Computed values

ωB97M-V without VV10//ωB97X-D3(BJ) run on gaseous NbO(NH2), name: amidooxoniobium finished: μ = 3.58 D
RPBE + transition-state theory with r²SCAN vibrations run on Al vacancy on Al-terminated L10 TiAl(001), bulk-truncated surface, most stable termination (remark: the same calculation in r2SCAN missed its lab check on pure metals' adatoms) finished: log10 of the defect diffusivity in cm²/s at 300 °C = -6.5, log10 of the surface mass-transport diffusivity δD (cm³/s) at 100 °C, stoichiometric crystal = -26.1, log10 of the surface mass-transport diffusivity δD (cm³/s) at 300 °C, stoichiometric crystal = -19.8, log10 of the surface mass-transport diffusivity δD (cm³/s) at 400 °C, stoichiometric crystal = -18.1
r²SCAN+rVV10 run on 180° (11-20) domain wall in the R3c phase of LiTaO3, 180° Y wall under -2% basal-plane biaxial strain (remark: not checked against measurements) finished: calculated bandgap energy (of a single domain, on the supercell's k-mesh) = 4.46 eV, calculated bandgap energy (with the walls, on the supercell's k-mesh) = 4.10 eV, VBM position relative to the single-domain VBM = 0.05 eV, conduction band offset relative to a single domain = -0.30 eV
RPBE ΔSCF on r²SCAN+rVV10 geometries run on pristine RuAl(110), Ta atom (bonded to 5 Cl, and to Al of the surface) of intact adsorbed TaCl5, areal coverage of 1.00 per square nanometer (remark: its lab check passed, but had no case like this; its calibration, in a metal, may not carry over; at best metastable, as a reacted form is lower; less sure for a transition metal in a compound) finished: binding energy Eb of the tantalum 4f7/2 level with respect to the Fermi energy after calibration to one experimental line = 24.24 eV
DLPNO-CCSD(T)/CBS//B3LYP-D4 plus ωB97M-V/SMD solvation with no outer waters run on reaction [Al(H2O)6]³⁺ + SO3²⁻ ⇌ [Al(HSO3)(OH)(H2O)4]⁺ + H2O in aqueous solution, ligand, in any protonation state: sulfite (remark: the same calculation in ωB97M-V/SMD missed its lab check; the method's mean absolute error on like measurements is 9.5 log units) finished: log10 of the complex formation constant at 25 °C = 25.3
HSE06 on r²SCAN geometries run on amorphous oxide of Ga and Zn in the atomic ratio 5:1, O atom (bonded to 2 Ga and 1 Zn at 1.88 to 1.92 Å), defect-free quenched configuration #2 (remark: such values missed their lab check; a learned potential made the glass) finished: ¹⁷O quadrupolar coupling constant C_Q = 4.11 MHz
r²SCAN+rVV10 run on bare AlN(10-10), band of the skeletal bend at Al bonded to four N (mixed with the rock of CH3 bonded to Al and Si; symmetric Si-C stretch of CH3 bonded to Si; the higher in wavenumber of 2 such; one mode per cell) at the reacting site after the step SiMe3(NMe2) → SiMe3* + NMe2*, 0.9 nm² cell (remark: the product may have lower forms; less sure, as it couples to atoms that were held) finished: harmonic frequency = 683 cm⁻¹
r²SCAN run on beta-silicon nitride in P63/m, No. 176, Rh in an interstitial position (Rh_i), total magnetization (μB): 0 for q = -1, 1 for q = -2 (remark: one charge is never the lowest (negative U); from an extrapolated curve; such values missed their lab check) finished: E_rel (q = -2, from the q = -1 geometry) = 0.93 eV, dimensionless Huang–Rhys coupling constant S for the defect relaxing in charge state -2 from its charge -1 geometry = 20
RPBE on rescaled rev-vdW-DF2 geometries run on Cl in place of one Ir atom 3.8 Å below the Ir(100) surface (remark: the same calculation in rev-vdW-DF2 missed its lab check on pure metals; the real surface reconstructs, unlike this one) finished: ΔE for host + HCl(g) → host with Cl replacing one Ir + ½ H2(g) + Ir(s) = 5.46 eV
HISS run on an O vacancy with added 2 H near the interface of amorphous Al2O3 on amorphous InGaZnO4, 6.6 Å into the amorphous InGaZnO4 from interface 2 (remark: one site in one model; a metastable level in HSE06; the passivant doesn't stay bonded at the defect; includes a wider rearrangement of the stack; the same calculation in HSE06 missed its lab check) finished: Fermi level above the amorphous InGaZnO4 VBM at which charge states +3 and +2 have equal formation energy = 2.22 eV
LAK + Landauer transport run on fcc Au(111) / bcc W(110) junction, bottom layer first, 14 lower to 15 upper surface cells, strain at most 1.3%, close-packed rows parallel (remark: the same calculation in r2SCAN missed its lab check; an idealized interface) finished: area-normalized resistance = 3.53 fΩ m², mean electron reflection probability for incidence from the lower Au = 75.7 %, electron reflection coefficient R (mean), top W side incidence = 70.9 %, specific Landauer conductance (per unit area) = 0.2077 ×10¹⁵ S/m²
rev-vdW-DF2//r²SCAN+rVV10 run on bare (111) face of copper, reaction RuO4 → RuO3* + O* at a full inhibitor layer of 1-hexyne (bound by BuCCH → C6H9* + ½ H2; 6.1 per nm²), less one molecule per cell,, 1.48 nm² surface unit cell (remark: not checked against measurements) finished: reaction energy before product desorption, relative to the separated reactants = -2.26 eV